Formula & Symmetry & System & Theory & Net magnetic moment [μB per atom] \\
\hline
V2TiSi2C5 & P3m1 & on the lattice of W2TiSi2C5 & MS1 & 0.07 \\
Ce2Se2BrCl & P-4m2 & +2% uniaxial strain along [001] & DFT-LDA & 0.32 \\